DFT results

Compound	Symmetry	Theory	Remark	Calculated VBM–CBM gap [eV]
Cu4CoSi2S7	C2	PBEsol+DMFT	not the ground state	1.96